First-principles data

At the r²SCAN with HSE06 band edges level, a Li substitutional on Mg (Li_Mg) in MgHgSi2P4 [I-4] (at the allowed chemical potentials that minimize its formation energy) shows a defect formation energy E^f for a mid-gap Fermi level of 0.36 eV.
At the DFT (r2SCAN) level, a neutral Nd-site vacancy (V_Nd) in monazite neodymium(III) phosphate (neodymium-rich environment) shows an energy of formation with atoms fixed at their unrelaxed positions of 17.28 eV and a ΔM_tot (excluding 4f moments) of 3 μ_B.
According to r²SCAN+rVV10 with HSE06 band edges, a H-site vacancy (V_H) in C8H13CdCl2N5O4 [P-1] (Wyckoff 2i, at 0.02 0.88 0.15 in direct coordinates) has a transition level (+/-) above Ev of 2.05 eV and a transition level (+/-) below Ec of 2.40 eV.
According to hybrid DFT (HSE06), antisite Si on the Cl sublattice (Si_Cl) in Tb2SiCl2 [P-3m1] (remark: further charges may be stable; 4f levels left out) has a triple donor level (3+/2+) above Ev of 0.11 eV, a triple donor level (3+/2+) below Ec of 0.08 eV, a double donor level (2+/+) above Ev of 0.15 eV, a double donor level (2+/+) below Ec of 0.03 eV, a donor level (+/0) above Ev of 0.19 eV and a donor level (+/0) below Ec of 0.00 eV.
According to r²SCAN+rVV10 with HSE06 band edges, an O substitutional on F (O_F) in C20H10BF2N3S4 [P-1] (2i site at (0.4, 0.78, 0.13), in equilibrium with the host's decomposition products) has a ΔEf(q = 0) with the Fermi energy at the VBM of 2.54 eV and a ΔEf(q = -1) with the Fermi energy at the VBM of 3.12 eV.
At the DFT (r2SCAN) level, niobium hemicarbide(001) [Pbcn] (terminated by Nb over C) shows an azimuthally averaged tensile surface stress of 2.3 N/m.
According to hybrid DFT (HSE06), lithium metaarsenate(110) [C2/c] (terminated by O (out of AsO2) over AsO (out of AsO2) and O, from the bulk band edges) has an E_vac − E_CBM of 5.69 eV.
At the DFT (r2SCAN) level, CaY5Se6(131) [C2/m] (terminated by CaY5Se6 over CaY5Se6) shows a work function of 2.51 eV.